{"formula": "uncovered TiN(100) vs. amorphous Si3N4 functionalized with NH2 at 4.3/nm² and NH at 4.3/nm²", "case": "initial uptake of tricarbonyl(2,3-dimethylbutadiene)ruthenium after the inhibitor bis(dimethylamino)dimethylsilane (100 Pa; a layer with a one-molecule gap in each cell wherever it stays), at 10 Pa precursor", "xc": "transition-state theory on optB88-vdW//r²SCAN+rVV10 (no better than guessing on published processes)", "remark": "r2SCAN+rVV10 missed its lab check on sticking probabilities; first steps on ideal surfaces, not a film's selectivity; one patch of a glass that a learned potential made; the limits are for a further step that takes 1 s or no time; the slab has a lower form; this approach missed its lab check on selectivity; uptake on TiN(100) is rough", "lower-bound estimate of the decadic logarithm of the uptake-rate ratio of TiN(100) to Si3N4 at 150 °C": -9.9, "log10 of the TiN(100)/Si3N4 uptake rate ratio, upper limit, at 150 °C": 14.2}
{"formula": "HfO2:Ni (3.12 cat%) in the monoclinic P21/c phase with compensating V_O on 1.56% of sites", "case": "σ = 0, single SQS configuration, Hf31NiO63", "xc": "r2SCAN", "remark": "not checked against measurements", "energy referenced to the polar Pca21 structure [meV per formula unit]": -55.2}
{"formula": "dissociative electron ionisation of an isolated AlF2 molecule giving neutral AlF, F⁺ and 2 outgoing electrons", "xc": "B2GP-PLYP-D3(BJ)//ωB97X-D3(BJ)", "remark": "not checked against measurements", "thermochemical threshold at 0 K [eV]": 21.92}
{"formula": "clean C54-TiSi2(001) slab", "case": "surface Si atom (bonded to 4 Ti and 2 Si, and to Mg of the adsorbate; level with the adsorbate-free surface's top heavy atom; one of 2 alike) beside intact adsorbed MgCp2, θ = 0.64 nm⁻²", "xc": "RPBE ΔSCF on r²SCAN+rVV10 geometries", "remark": "its lab check passed, but had no case like this; the thin slab distorts; the surface is metastable, as it has a lower form; partly dissociated, with a bond stretched by over 18%", "Si 2p3/2 core-level binding energy relative to EF (calibrated against one experimental peak) [eV]": 99.18, "Si 2p3/2 BE shift from the substrate signal [eV]": 0.10}
{"formula": "reaction PhEt* + O* → cyclo[C(CH2CH2)CHCHCHCHCH]* + OH* on Ru(10-15)", "case": "PhEt: ethylbenzene", "xc": "harmonic transition-state theory on rev-vdW-DF2", "remark": "this method missed its lab check on barriers", "log10 of the forward rate constant in site⁻¹ s⁻¹ at 200 °C and unit coverages": -3.0, "log10 of the forward rate constant in site⁻¹ s⁻¹ at 300 °C and unit coverages": -0.4, "log10 of the forward rate constant in site⁻¹ s⁻¹ at 400 °C and unit coverages": 1.5, "log₁₀(k_−1/s⁻¹), reverse step, per site with θ = 1 for each reacting adsorbate, T = 300 °C": 0.2}
{"formula": "Cu2O(100) surface bearing 5.6 bridging OH groups per nm², representing the native oxide of copper", "case": "reaction Ru(PhEt)(Et-chd) → Ru(PhEt)* + Et-chd (Ru(PhEt)(Et-chd) = (1-ethyl-1,4-cyclohexadiene)(ethylbenzene)ruthenium), lateral cell area 1.43 nm², under 10 Pa of gas", "xc": "transition-state theory on r²SCAN+rVV10", "remark": "this method missed its lab check on sticking probabilities; a higher saddle may lie on the way; a lower path may exist; crowded by its periodic images; with estimated vibrations", "lg(r_net / s⁻¹) per site, competing pathways excluded, T = 150 °C": -18.0, "lg(r_net / s⁻¹) per site, competing pathways excluded, T = 250 °C": -15.1, "lg(r_net / s⁻¹) per site, competing pathways excluded, T = 350 °C": -13.1, "lg(r_net / s⁻¹) per site, competing pathways excluded, T = 450 °C": -11.6}
{"formula": "zinc-blende GaAs", "sg": "F-43m", "case": "Co on Ga's site, charge -1, 3 unpaired electrons, no free-carrier scattering, 1e20 defects/cm³", "xc": "PBEsol (partly with r²SCAN force constants) + T-matrix and Boltzmann transport", "remark": "the same calculation in r2SCAN missed its lab check on dopants that give free carriers; the defect's scattering is probably a little low; leaves out scattering by the defect's spin or reorientation; the change in the bonds probably reaches beyond the atoms calculated", "lattice thermal conductivity at 300 K with defect scattering from force-constant changes only [W/m-K]": 32.4}
{"formula": "otherwise clean Si(001)-2×1 under +1.5% in-plane strain", "case": "reaction SiH2* → SiH* + H* (decomposition of an adsorbed fragment; the group's H moves to a surface Si atom that is bonded to its site) bridging neighbouring atoms of two dimers in one row (Si and Si), 2.44 nm² surface cell", "xc": "r²SCAN+rVV10", "remark": "a bare dimer is flat rather than buckled in some state; a state with two lone dangling bonds may have a lower, spin-polarized form; on this stretched face a flat dimer may be lower", "new H-Si bond length in the product [Å]": 1.49}
{"formula": "tantalum carbide (TaC)", "sg": "#225", "case": "point defect Au_Ta", "xc": "r2SCAN", "remark": "not checked against measurements", "heat of solution of gold (references: bulk Au and bulk Ta) [eV]": 6.88}
{"formula": "bare (111) face of copper", "case": "reaction AlMe2(OiPr) → AlMe(OiPr)* + Me* (AlMe2(OiPr) = isopropoxodimethylaluminium) at a full inhibitor layer of acetic acid (bound by AcOH → C2H3O2* + ½ H2; 6.7 per nm²), 1.48 nm² supercell", "xc": "r²SCAN+rVV10", "remark": "an unconfirmed saddle; the inhibitors move aside, over an unknown barrier", "q_Bader of the reacting Cu atom at the transition state [e]": 0.19, "q_Bader of the reacting Al atom at the transition state [e]": 2.51, "q_Bader of the reacting C atom at the transition state [e]": -0.68}
{"formula": "gas-phase reaction SeH(OtBu) → SeH + OtBu", "xc": "ωB97M(2)//PBE0-D3(BJ)", "remark": "not checked against measurements", "bond-breaking enthalpy at 298 K [kJ mol⁻¹]": 225.2}
{"formula": "w-ZnO", "case": "stress-free, uniform polarization reversal through the layered hexagonal structure", "xc": "PBEsol", "half the switched polarization along c [μC/cm²]": 85.6}
{"formula": "near-interface N dangling bond back-bonded to two Si for Si3N4 on Si(001)", "case": "0.1 Å into the Si from interface 2, total charge +1, reaction: N-H → bare N + H in a nearby bond", "xc": "HISS", "remark": "one path at one site in one model; not checked against measurements", "energy of the transition state relative to the neutral passivated site alone and a hole at the valence edge of Si [eV]": 3.04}
{"formula": "five-coordinate site of α-AlF3(01-12)", "case": "reaction Al* + F* + SiCl4(g) → AlCl* + SiFCl3(g) at a top Al atom (originally bonded to 5 F), 1.92 nm² surface cell", "xc": "ωB97M-V//r²SCAN+rVV10", "remark": "not checked against measurements; a state may be metastable", "reaction energy of ligand uptake [eV]": 0.44}
{"formula": "zero-bias junction of w-Al0.67Sc0.33N(0001) with Ta-terminated TaC(111) on both sides", "case": "8 cation layers thick, ordered alloy with minority cations in zigzag chains, rock-salt TaC strained to match the film, abrupt interfaces, single domain", "xc": "r²SCAN+rVV10", "remark": "the same calculation in HSE06 missed its lab check; carriers spilled into the film in r2SCAN+rVV10, so barriers and fields reflect a pinned band edge, not the interface", "conduction-band offset from the electrode Fermi level (P away from the interface) [eV]": 0.88, "electron Schottky barrier height with polarization pointing toward the interface [eV]": -0.35, "p-type Schottky barrier with polarisation pointing away from the interface [eV]": 2.04, "p-type SBH (polarization into the interface) [eV]": 3.27}
{"formula": "H at an interstitial site in amorphous Ga-Zn oxide (Ga:Zn = 1:1 at. ratio)", "case": "H attached to Ga at a distance of 1.55 Å, q = -1, no O closer to H than the one at 2.68 Å", "xc": "r2SCAN", "remark": "a learned potential made the glass; this method's wavenumbers just missed their lab check", "highest harmonic vibrational frequency of H [cm⁻¹]": 1948, "net Bader charge of H [e]": -0.41}
{"formula": "bare (0001) face of cobalt", "case": "reaction Hf(NMe2)4 → Hf(NMe2)3* + NMe2* (Hf(NMe2)4 = tetrakis(dimethylamido)hafnium) at a full inhibitor layer of aniline (bound by aniline → C6H6N* + ½ H2; 2.0 per nm²), lateral cell area 1.47 nm², under 10 Pa of gas", "xc": "transition-state theory on optB88-vdW//r²SCAN+rVV10", "remark": "not checked against measurements; the inhibitors move aside, over an unknown barrier; the product can fall back, so it assumes a further step that takes 1 s; with estimated vibrations", "lg(r_net / s⁻¹) per site, competing pathways excluded, T = 150 °C": -9.2, "lg(r_net / s⁻¹) per site, competing pathways excluded, T = 250 °C": -11.0, "lg(r_net / s⁻¹) per site, competing pathways excluded, T = 350 °C": -12.2}
{"formula": "Hf_Zn near the a-Al2O3/a-InGaZn4O7 interface", "case": "within non-crystalline InGaZn4O7, 2.3 Å from interface no. 1", "xc": "r2SCAN", "remark": "one site in one model; shallow levels aren't counted", "stable defect charge from VBM to CBM of amorphous InGaZn4O7 [e]": 2}
{"formula": "adsorbate-free W (110) facet", "case": "O atom (bonded to Ru) of intact adsorbed RuO4, θ = 0.88 nm⁻²", "xc": "PBEsol ΔSCF on r²SCAN+rVV10 geometries", "remark": "its lab check passed, but had no case like this; partly dissociated, with a bond stretched by over 18%; at best metastable, as a reacted form is lower; a charge-transfer final state, so the main line may lie higher", "O 1s core-level binding energy relative to EF (calibrated against one experimental peak) [eV]": 530.20}
{"formula": "the gas-phase reaction SbH2I → SbH2 + I", "xc": "PBE0-D3(BJ)", "R(Sb-I_LG) in the reactant, LG = leaving group [Å]": 2.724, "total WMBO to the leaving ligand": 0.96, "k_rel (relaxed force constant) of the bond undergoing dissociation [N/m]": 150, "atoms-in-molecules (AIM) charge on the leaving ligand in the reactant [e]": -0.37, "electronic dissociation energy to frozen fragments [kJ mol⁻¹]": 246}
{"formula": "gas-phase reaction VO(OtBu)3 → VO(OtBu)2 + OtBu", "xc": "a collision-limit estimate on r²SCAN-D4//PBE0-D3(BJ)", "remark": "not checked against measurements", "upper limit of log10 k∞ (k∞ in s⁻¹) at 200 °C": -20.0, "upper limit of log10 k∞ (k∞ in s⁻¹) at 300 °C": -12.6, "upper limit of log10 k∞ (k∞ in s⁻¹) at 400 °C": -7.4}
{"formula": "InP (F-43m) with Si on 6.25% of the In sites (1.2×10²¹ cm⁻³)", "case": "periodic array of neutral dopants, at the undoped r2SCAN+rVV10 lattice, no spin-orbit coupling", "xc": "LAK on r²SCAN geometries", "remark": "not checked against measurements", "energy shift of the top of the valence band on doping, with the cores of the host atoms lined up [eV]": -0.111, "Bloch character retained by the valence band edge [%]": 93, "Si contribution to the valence band maximum [%]": 0.6, "doping-induced conduction band edge shift (aligned at the host cores) [eV]": -0.226, "band-unfolding weight of the CBM state [%]": 92, "atom-projected weight of Si at the conduction band edge EC [%]": 4.2}
{"formula": "In_Al near the a-Al2O3/a-InGaZnO4 interface", "case": "5-coordinated site (all O) in amorphous InGaZnO4, 0.2 Å away from interface 1", "xc": "HSE06", "remark": "one site in one model; a metastable level; this method missed its lab check; includes rebonding", "configuration-coordinate difference ΔQ between the +2 and +1 charge states [amu^½ Å]": 10.6}
{"formula": "a free-standing (001) film of 2 cation layers cut from polar orthorhombic (Pca21) HfO2", "case": "polar axis c, in-plane lattice relaxed, with areas as cut, bare, faces named by its polarization as cut", "xc": "r²SCAN+rVV10", "remark": "not checked against measurements; the film left that phase as it relaxed, and what it became depends on the search", "mean Bader charge of the cations in cation layer 1 from the face the polarization points toward [e]": 2.58, "mean Bader charge of the cations in cation layer 2 from the face the polarization points toward [e]": 2.58}